Pb3ZrTi2O12 [P2/c] was studied in r2SCAN+rVV10, where its density equals 7.67 g/cm3, its energy relative to competing phases equals 18 meV/atom and its cohesive energy equals 5.55 eV atom⁻¹. Within DFT-r2SCAN, orthorhombic MgTi₄N₅ [Immm, orthorhombic] is found to have a density of 4.99 g/cm3, an energy relative to competing phases of 7 meV/atom, a cohesive energy of 6.24 eV atom⁻¹ and a density of states at the Fermi level of 0.30 per eV per atom. Within DFT-r2SCAN, HoPaO4 [I41/amd] is found to have a density of 10.01 g/cm3 and an energy relative to competing phases of -161 meV/atom. tetragonal Cd₃Al₂Sn₃As₈ [P4̄2m, tetragonal] was studied in r2SCAN+rVV10, where its density equals 5.26 g/cm3, its energy relative to competing phases equals 36 meV/atom and its cohesive energy equals 3.15 eV atom⁻¹.